compound; space group; functional; enthalpy of mixing ΔH_mix from the C2/m end members RbAuI3 and RbAuCl3 [meV/atom]
ordered RbAuI2.5Cl0.5; Cm, No. 8; GGA-PBEsol; 1.040